Computed values

r²SCAN+rVV10 gives the band of the wag of CH2 bonded to C and Si (one mode per cell) at the reacting site after the step O-H* + Si(nPr)Cl3 → O-Si(nPr)Cl2* + HCl on amorphous SiO₂ with 4.1 OH/nm² (cell covering 1.5 square nanometres) (remark: such values missed their lab check in r2SCAN+rVV10; one small patch, and a learned potential made the glass; the product may have lower forms) a harmonic vibrational frequency of 1223 cm⁻¹. DFT (PBEsol) predicts that the band of the rock of CH3 bonded to N (the 2nd highest in wavenumber of 3 such; one mode per cell) at the reacting site after the step SiMe3(NMe2) → SiMe3* + NMe2* on bare p(2x2) Si(100) slab with buckled Si–Si dimers (cell covering 1.2 square nanometres) (remark: the product may have lower forms) has a harmonic vibrational frequency of 1102 cm⁻¹. rev-vdW-DF2 gives the band of the skeletal bend at C bonded to three C and Hf (mixed with the C-C stretch of CH3 bonded to C; skeletal bend at CH bonded to two C and Hf; the higher in wavenumber of 2 such; 4 modes per cell) at the reacting site after the step N-H* + Hf(MeCp)2Me(OMe) → N-Hf(MeCp)2(OMe)* + CH4 on β-Si₃N₄(0001) functionalized with NH₂ at 6.0/nm² and NH at 6.0/nm² (cell covering 1.5 square nanometres) (remark: such values missed their lab check in r2SCAN+rVV10; the product may have lower forms; less sure, as it couples to atoms that were held) an intensity-weighted average harmonic wavenumber of 613 cm⁻¹.